CaPbTeO6 in P312, #149 was studied in r²SCAN with spin–orbit coupling, where its valence-band spin-splitting energy equals 15 meV and its conduction-band spin splitting equals 0.00 meV.